DFT results

ordered Nb0.5Ta0.5TiO4 (C222) by DFT (r2SCAN) → magnetic moment 0.13 μB per atom
Co4Pt5In (P4/mmm) by DFT (PBEsol) → magnetic moment 0.92 μB per atom
Ru2IrCo3Ni2 (Pmmm), +0.75% (001) biaxial strain by DFT (LDA) → magnetic moment 0.61 μB per atom
Mg2Ti3GaO8 (R-3m) by DFT (PBEsol) → magnetic moment 0.15 μB per atom
ZrCo5NiGe6 (Cmm2) by DFT (r2SCAN) → magnetic moment 0.28 μB per atom
Sn2CrTe2F2 (P-4m2), +3% (001) biaxial strain by hybrid DFT (HSE06) (remark: not the ground state) → magnetic moment 0.00 μB per atom
LaCoGe (P4/nmm) by mBEEF → magnetic moment 0.15 μB per atom
ScMnPt4 (F-43m) by rMS-RPBEl → magnetic moment 0.77 μB per atom
Fe2WCSn (P4/mmm) by DFT (PBEsol) → magnetic moment 0.69 μB per atom
C4H12Cl2CuN20 (P4nc) by r²SCAN+D3(BJ)-ATM → magnetic moment 0.03 μB per atom
TiMnTe4 (P-3m1) by rev-vdW-DF2+SOC → magnetic moment 0.44 μB per atom
AgCo4 (I4/m), with the lattice vectors of IrCo4 by DFT (LDA) → magnetic moment 1.28 μB per atom
Rb4MoS4 (P-43m) by DFT (PBEsol) → magnetic moment 0.22 μB per atom
YMnSb2 (P4/nmm) by AM05 → magnetic moment 0.00 μB per atom
FePd2Ni (P2/m) by AM05 → magnetic moment 1.10 μB per atom
Mo5CrN6 (C2/m) by DFT (PBEsol) → magnetic moment 0.25 μB per atom